Simulation summary

Within r²SCAN, monoclinic Ag$_{2}$CdGeSe$_{2}$Te$_{2}$ (space group C2, No. 5) (remark: doubtful: the gap is so narrow that the bands may be inverted) is found to have a mean electron effective mass of 0.05 electron masses.
Within r²SCAN, orthorhombic CsRbHgGeSe$_{4}$ (space group I222, No. 23) is found to have a mean electron effective mass of 0.51 electron masses.
LiYAuGa (space group F-43m) was studied in r²SCAN, where its mean electron effective mass equals 0.58 electron masses.
Within LDA, monoclinic Sn$_{3}$Ge$_{3}$Se$_{2}$Te$_{4}$ (space group Cm, No. 8) (remark: doubtful: the cell's symmetry or starting geometry may have kept it from a lower structure) is found to have a mean electron effective mass of 0.24 electron masses.
rhombohedral ordered K$_{0.5}$Na$_{0.5}$SrBr$_{3}$ (space group R3, No. 146) was studied in LDA, where its mean electron effective mass equals 0.33 electron masses.
rhombohedral Cd$_{2}$GaBiO$_{6}$ (space group R3, No. 146) was studied in r²SCAN, where its mean electron effective mass equals 0.15 electron masses.
hexagonal NaBeSb (space group P$\bar{6}$m2, No. 187) was studied in MN12-L (remark: doubtful: the gap is so narrow that the bands may be inverted), where its mean electron effective mass equals 0.62 electron masses.
Within r²SCAN, monoclinic Cu$_{3}$ScAl$_{2}$O$_{6}$ (space group C2/m, No. 12) is found to have a mean electron effective mass of 0.70 electron masses.